DFT-LDA predicts that HfZr3Pd2 (P4mm) has a density of states within about 0.2 eV of the Fermi energy of 0.669 states/eV per atom.